First-principles data

MgCoNi2C (P4/mmm) | SevenNet-0 (machine-learned potential) | average volume per atom: 11.0 Å^3/atom